Simulation summary

crystal; case; functional; remark; infrared intensity (per cell, field normal to the surface) [km/mol]
Ge(110) slab with H atoms on the remaining surface sites; band of the scissor of AsH2 bonded to Ge (one mode per cell) at the reacting site after the step AsH3(g) → AsH2* + H* (at two bonded surface atoms (bare Ge and bare Ge)), supercell cross-section 1.4 nm²; r²SCAN+rVV10; "not checked against measurements; the product may have lower forms"; 0.0
Si(001)-2×1 surface without adsorbates; band of the antisymmetric deformation of CH3 bonded to Si (2 modes per cell) at the reacting site after the step SiH3CH3(g) → SiH2CH3* + H* (at neighbouring atoms of two dimers in one row (bare Ge and bare Ge)), supercell cross-section 2.4 nm²; PBEsol; "not checked against measurements; the product may have lower forms"; 0.1